First-principles data

compound, system, theory, remark, result
"hydroxylated anatase TiO2(001), with 4.7 terminal OH per nm²", "Cl atom (bonded to Si, and to Ti of the surface) of intact adsorbed SiH2Cl2, coverage 0.78 per nm²", r2SCAN on r2SCAN+rVV10 geometries, "the real surface's full reconstruction is left out; partly dissociated, with a bond stretched by over 18%", "atoms-in-molecules (AIM) charge on Cl in the ground state -0.66 e; Bader charge on core-ionised Cl, counting the hole's positive charge 0.03 e; Bader electron gain ΔN of the adsorbate in response to core ionization (overestimates the transferred charge) 0.24"
Ru(0001) surface with a monolayer of hydrogen adsorbed at fcc hollow sites, "C atom (in a molecule with no bond to the surface; bonded to 3 C and Ru; one of 2 alike) of intact adsorbed Ru(EtCp)2, adsorbate coverage of 0.99 per nm²", r2SCAN on r2SCAN+rVV10 geometries, -, atoms-in-molecules (AIM) charge on C in the ground state -0.08 e
cleavage of AlBrCl₂* into AlBrCl* + Cl* on a D0₂₃ ZrAl₃(110) slab terminated by Al, -, rev-vdW-DF2, this method puts whole depositions too far uphill, "reaction energy E_rxn, non-interacting separate adsorbates -0.05 eV"
the gas-phase dissociative electron attachment e⁻ + Mo(CO)4(py) → Mo(CO)3(py)⁻ + CO, py: pyridine, ωB97M-V//ωB97X-D3(BJ), not checked against measurements, thermochemical onset at 0 K 0.12 eV